Simulation summary

## CuIrS2 [R-3m]
PET-OMat-S (machine-learned potential) results
volume: 19 Å³/atom

## La2Co2GeSi [P4mm]
r²SCAN+rVV10 results
volume: 20 Å³/atom

## RbLiCd3O4 [Cm]
MACE-MPA-0+D3(BJ) (machine-learned potential) results
volume: 16 Å³/atom

## BiSbTe3 [Pmn21]
HSE06+D3 results
volume: 34 Å³/atom